According to r²SCAN+rVV10, monoclinic AgYBaS$_3$ (P2$_1$/m, no. 11) has a formation energy per atom of -1.91 eV/atom. At the r²SCAN level, hexagonal Al$_{12}$Ru$_4$Tb$_3$ (P6$_3$/mmc, no. 194) shows a formation energy per atom of -0.72 eV/atom. At the r²SCAN+U level, orthorhombic NbFeSr$_4$O$_8$ (Cmmm, no. 65) shows a formation energy per atom of -2.99 eV/atom. At the r²SCAN+rVV10 level, tetragonal UBa$_2$S$_6$ (P4$_2$/nmc, no. 137) shows a formation energy per atom of -1.78 eV/atom. According to r²SCAN, Cu2Au4Al (I4/mmm) has a formation energy per atom of -0.15 eV/atom. At the r²SCAN level, monoclinic Pu$_2$CrNa$_3$Se$_6$ (C2/m, no. 12) shows a formation energy per atom of -1.52 eV/atom. At the r²SCAN+rVV10 level, Cs3PbCe3Te8 (R-3m) shows a formation energy per atom of -1.34 eV/atom. At the r²SCAN+U+rVV10 level, Tl3Mn2SnCl9 (P-3m1) shows a formation energy per atom of -1.32 eV/atom.